Computed values

Sr2YSbO6 (11-20) (No. 148), 5.9 Å film
functional: HSE06
CBM depth below vacuum: 2.3 eV

Ti5C4N (No. 166), Cl-on-C substitution (site 2 of 2), 1 in 16
functional: r2SCAN
length of lattice vector a: 3.069 Å
lattice parameter c: 37.66 Å
average distance from the impurity site to the 6 nearest atoms: 2.350 Å
relative change in mean atomic volume: 2.392 %

Cu2InSeS2 (Cc), Te substituting for Se, 1 in 6
functional: BEEF-vdW
near-Fermi-level density of states (DOS, window half-width ≈ 0.4 eV): 0.477 states/eV per atom

Pd2S3 (Pmmn), neutral H interstitial, 30-atom cell, Pd-rich
functional: r2SCAN+rVV10+SOC
remark: doubtful: it includes the strain energy of another functional's geometry
formation enthalpy: 0.9 eV

Ga5P2Sb3 (11-20) (No. 160), 6.2 Å film
functional: PBEsol
CBM depth below vacuum: 4.8 eV

Cd2HgS2Te (I-4m2)
functional: r2SCAN+D4
reciprocal of the direction-averaged inverse hole effective mass: 0.185 m0

hexagonal perovskite Ba3CaRu2O9, Cl-on-O substitution (next to 1 Ru), 1 in 18
functional: r2SCAN
remark: not the ground state; doubtful: the moment doesn't fit the electron count, so bands are partly filled on this k-mesh
total spin moment ms of the cell: 7.198 Bohr magnetons
largest atomic spin magnetic moment: 1.476 Bohr magnetons

Cd2Zn3S4Se (No. 44)
functional: Stillinger-Weber (force field)
remark: without LO-TO splitting
highest-frequency Γ mode without LO–TO splitting: 450 cm-1

GeS2 (No. 137), Cd-on-Ge substitution, 1 in 8
functional: r2SCAN+D3(BJ)
length of lattice vector a: 3.480 Å
lattice parameter c: 11.15 Å
average distance from the impurity site to the 4 nearest atoms: 2.453 Å
relative change in mean atomic volume: 1.965 %

Ag9PdCu6 (No. 6), close pair
functional: r2SCAN
near-Fermi-level density of states (DOS, window half-width ≈ 0.4 eV): 0.270 states/eV per atom
defect pairing energy (negative when pairing is favourable): 0.145 eV

V3SiC (001) (No. 62), 22.2 Å film
functional: HSE06
near-Fermi-level density of states (DOS, window half-width ≈ 0.2 eV): 0.364 states/eV per atom

MgLaCuZn (F-43m), Ag substituting for Mg, 1 in 8
functional: r2SCAN
near-Fermi-level density of states (DOS, window half-width ≈ 0.4 eV): 0.532 states/eV per atom